Computed values

## ordered Na$_{0.8}$Li$_{0.2}$F (I4/mmm)
PBE results
lowest optical phonon frequency at Γ (imaginary shown as negative): -177.6 cm^-1
average high-frequency dielectric constant: 1.889

## Cs2TlMnF6 (Fm-3m)
PET-OMat-S (machine-learned potential) results
lowest optical phonon frequency at Γ (imaginary shown as negative): -457.3 cm^-1

## Pd$_2$LaGe$_2$ (I4/mmm), under 6 GPa pressure
r²SCAN results
lowest optical phonon frequency at Γ (imaginary shown as negative): 60.68 cm^-1

## ZrAuKS$_3$ (Cmcm)
PET-OMAD-S+D3(BJ) (machine-learned potential) results
lowest optical phonon frequency at Γ (imaginary shown as negative): -25.03 cm^-1

## In$_2$Pd$_3$LiMg$_2$ (P$\bar{4}$m2)
MACE-MPA-0 (machine-learned potential) results
lowest optical phonon frequency at Γ (imaginary shown as negative): 61.03 cm^-1

## w-BN (P63mc), +0.75% biaxial strain in the (0001) plane
non-SCC DFTB (tight binding) results
lowest optical phonon frequency at Γ (imaginary shown as negative): 459.8 cm^-1

## GeBi$_3$SbSe$_7$ (P3m1)
rVV10 results
lowest optical phonon frequency at Γ (imaginary shown as negative): -26.52 cm^-1

## LiC6 (P6/mmm), +3% biaxial strain in the (0001) plane, other dimensions held
GFN1-xTB (tight binding) results
lowest optical phonon frequency at Γ (imaginary shown as negative): 184.8 cm^-1

## PtK$_2$C$_2$ (P$\bar{3}$m1), applied [11$\bar{2}$0]–[1$\bar{1}$00] shear of +5.4%
PBE results
lowest optical phonon frequency at Γ (imaginary shown as negative): 51.64 cm^-1

## MoSnS$_2$Se$_2$ (P$\bar{6}$m2), +3% biaxial strain parallel to (0001)
rev-vdW-DF2 results
lowest optical phonon frequency at Γ (imaginary shown as negative): -66.52 cm^-1

## CuAgO (Cmme), under 2.5 GPa pressure
PBEsol results
lowest optical phonon frequency at Γ (imaginary shown as negative): 36.99 cm^-1

## RbVCl3 (P63/mmc), +2.25% biaxial strain in the (0001) plane, other dimensions held
MACE-MPA-0 (machine-learned potential) results
lowest optical phonon frequency at Γ (imaginary shown as negative): 21.35 cm^-1

## NaCl-type strontium telluride, [001] axis strained uniaxially by +2.4%
PBE results
lowest optical phonon frequency at Γ (imaginary shown as negative): 90.16 cm^-1
average high-frequency dielectric constant: 5.891
direction-averaged n(0): 2.427
birefringence (n$_e$ − n$_o$): -0.015
experiment: unstrained SrTe (Fm-3m): refractive index = 2.41 (at 589 nm)

## TaRuCN (P6$_3$mc)
SevenNet-l3i5 (machine-learned potential) results
lowest optical phonon frequency at Γ (imaginary shown as negative): -52.67 cm^-1

## NbSiC$_2$ (R3m)
PET-OMAD-S (machine-learned potential) results
lowest optical phonon frequency at Γ (imaginary shown as negative): 143.6 cm^-1

## hcp rubidium (P6$_3$/mmc)
PBEsol results
lowest optical phonon frequency at Γ (imaginary shown as negative): 18.55 cm^-1